Computed values

formula	system	functional	remark	log10(net TOF / s⁻¹) at 150 °C, without competing reactions	log10(net TOF / s⁻¹) at 250 °C, without competing reactions	log10(net TOF / s⁻¹) at 350 °C, without competing reactions
W (110), bare	reaction [C4H9S]* + Mo(C6H6)2 → [C4H9S]Mo(C6H6)* + C6H6 at a full inhibitor layer of butanethiol (bound by BuSH → C4H9S* + ½ H2; 6.1 per nm²), less one molecule per cell,, lateral cell area 1.48 nm², under 10 Pa of gas	transition-state theory on rev-vdW-DF2//r²SCAN+rVV10	not checked against measurements; a spectator ligand has slipped on or left its metal; a structure isn't fully relaxed; from a constrained structure, not a true saddle; the reference layer relaxed to a lower form; the separated products may be too high; the top is only an upper limit; the top may be a constrained point on the way into the layer; with estimated vibrations	-39.9	-32.5	-27.3